Calculated properties

Within DFT (r2SCAN), LuAsO4 (space group I41/amd) is found to have an ε_elec from r2SCAN of 3.43.

BaSrHfSnO6 (space group F-43m) was studied in DFT (r2SCAN), where its ε_elec from r2SCAN equals 4.05.

IrAsTe (space group P213) was studied in DFT (r2SCAN), where its ε_elec from r2SCAN equals 16.90.

Within DFT (r2SCAN), Bi2Si3O9 (space group P63/m) is found to have an ε_elec from r2SCAN of 3.44.

Ag2InGaS4 (space group I-4) was studied in DFT (r2SCAN), where its ε_elec from r2SCAN equals 6.38.

La6WO12 (space group R-3) was studied in DFT (r2SCAN), where its ε_elec from r2SCAN equals 4.38.

Ga4Al2O9 (space group P-3c1) was studied in DFT (r2SCAN), where its ε_elec from r2SCAN equals 3.66.

Within DFT (r2SCAN), BaGa2B2O7 (space group Cmcm) is found to have an ε_elec from r2SCAN of 3.04.

Within DFT (r2SCAN), half-Heusler ZrIrAs (space group F-43m) is found to have an ε_elec from r2SCAN of 16.66.

Pb2Ti3O8 (space group C2/m) was studied in DFT (r2SCAN), where its ε_elec from r2SCAN equals 5.72.

Within DFT (r2SCAN), AgCuHgGeS4 (space group I-4) is found to have an ε_elec from r2SCAN of 10.00.

Within DFT (r2SCAN), YCuW2O8 (space group P2/c) is found to have an ε_elec from r2SCAN of 5.49.

Experiment gives AgGaS2 (I-42d) an electronic permittivity of 5.7 (chalcopyrite). Within DFT (r2SCAN), chalcopyrite AgGaS2 is found to have an ε_elec from r2SCAN of 6.22.

Within DFT (r2SCAN), Al8BiAs7 (space group F-43m) is found to have an ε_elec from r2SCAN of 8.85.

AgCuInGaTe4 (space group I-4) was studied in DFT (r2SCAN), where its ε_elec from r2SCAN equals 10.88.

Within DFT (r2SCAN), Pb2UO5 (space group C2/c) is found to have an ε_elec from r2SCAN of 5.70.